Calculated properties

| formula | symmetry | theory | result |
|---|---|---|---|
| AgMnF3 | Pnma | r2SCAN+rVV10 | magnetic moment 0.00 μB/atom |
| Na(ClO₄)He₄ | No. 216 | PBE0 | magnetic moment 0.00 μB/atom |
| SrIn₄ | No. 12 | r2SCAN, from the Fermi surface | direction-averaged plasma frequency 3.13 eV |
| β-diniobium carbide | - | GGA-PBE | magnetic moment 0.00 μB/atom |